First-principles data

We ran SCAN on SrCu2Ge (R-3m) and found that its average volume per atom is 20 Å³/atom.
When Pt$_{4}$Ti$_{2}$HfAs$_{4}$ (I$\bar{4}$2m) is calculated with PET-MAD-S 1.6 (machine-learned potential) (remark: without LO-TO splitting), the top zone-centre optical mode is 277 cm-1.
We ran r2SCAN+SOC on Sn$_{2}$Ag$_{2}$LaSr (P$\bar{3}$m1) and found that its D(E) averaged from about 0.2 eV below to about 0.2 eV above E$_{F}$ is 0.539 states/eV per atom.
We ran hybrid DFT (HSE06) on SrGa3Al4 (P4/mmm) and found that its formation energy from the elements is -0.2 eV atom⁻¹.
When thortveitite-type YPS is calculated with DFT (LDA), the formation energy from the elements is -3.6 eV atom⁻¹.
We ran HSE03 on Ga$_{3}$Co$_{6}$NbTa$_{2}$ (Immm) and found that its computed band gap is 0.0 eV.
We ran MACE-MPA-0 (machine-learned potential) on GeSi$_{2}$C$_{3}$ (P3m1) and found that its average volume per atom is 11 Å³/atom.
We ran DFT (r2SCAN) on GaNaGeO$_{4}$ (I$\bar{4}$) and found that its conduction-band effective mass is 0.41 m_0.
We ran DFT (PBEsol) on In6N2P2SbAs (P1) and found that its D(E) averaged from about 0.4 eV below to about 0.4 eV above E$_{F}$ is 0.090 states/eV per atom and its alloy formation enthalpy from the Cm parent compounds In$_{3}$NPAs and In$_{3}$NPSb is 5.767 meV per atom.
We ran mBEEF on In4BAs3Sb2 (Cm) and found that its computed band gap is 0.0 eV.
We ran hybrid DFT (HSE06) on Zn$_{3}$Mg$_{2}$O$_{5}$ (Imm2) and found that its conduction-band effective mass is 0.30 m_0.
When Cs2PdSe2 (Immm) is calculated with RS-DDH+SOC, the computed smallest valence-to-conduction band gap at the same k-point is 2.584 eV.
When NbBiFe$_{2}$O$_{6}$ (R3) is calculated with TASK, the net magnetic moment μ is 0.8 μ_B/atom.
When CuIr$_{2}$Ba (R3m) is calculated with MACE-MPA-0 (machine-learned potential), the modulus of rigidity (Hill average) is 30.58 GPa, the Young's modulus (Voigt–Reuss–Hill average) is 81.87 GPa, the C11 is 220.8 GPa, the C12 is 93.30 GPa, the C13 is 23.21 GPa and the C33 is 111.9 GPa.
When SnGa$_{2}$MgAs$_{4}$ (I$\bar{4}$2m) is calculated with DFT (LDA) (remark: doubtful: it includes the strain energy of another functional's geometry), the formation energy from the elements is -0.3 eV atom⁻¹.
We ran DFT (PBEsol) on HfNbPd4 (Pmmm) and found that its min. optical phonon freq. at Γ (imag. as negative) is 92.58 cm-1.
We ran DFT (PBEsol) on Sb2SeSTe (Cc) (remark: without LO-TO splitting) and found that its top zone-centre optical mode is 294 cm-1.
We ran hybrid DFT (HSE06) on CuNaF$_{2}$ (R$\bar{3}$m) and found that its volumetric mass density is 3.436 g/cm^3, its mean nearest-neighbour distance is 1.941 Å, its lattice constant a is 3.384 Å, its lattice constant c is 18.20 Å and its mean distance d$_{avg}$ of the 6 nearest atoms from the Na site is 2.299 Å.
When B2 iron monosilicide is calculated with rev-vdW-DF2, the average volume per atom is 10 Å³/atom.
We ran hybrid DFT (HSE06) on Na2PbCdCl6 (R3) and found that its computed band gap is 4.6 eV.
When ZnMgS$_{2}$ (R3m) is calculated with PBEsol+D3 (remark: doubtful: it includes the strain energy of another functional's geometry), the formation energy from the elements is -1.2 eV atom⁻¹.
When TlNbOBr4 (C2) (at 1 GPa) is calculated with r2SCAN+rVV10, the average volume per atom is 26 Å³/atom.
We ran DFT (r2SCAN) on Cu$_{5}$S$_{2}$SeTe$_{2}$ (R3m) (remark: without LO-TO splitting) and found that its top zone-centre optical mode is 339 cm-1.
We ran DFT (PBEsol) on AlIrBe$_{4}$ (F$\bar{4}$3m) and found that its C44 is 169.5 GPa, its Voigt-Reuss-Hill Poisson ratio ν$_{VRH}$ is 0.147, its longitudinal wave velocity of the polycrystalline aggregate is 7.504 km/s, its speed of sound (shear waves, polycrystal) is 4.825 km/s and its elastic-constant Debye temperature T$_{D}$ is 748.1 K.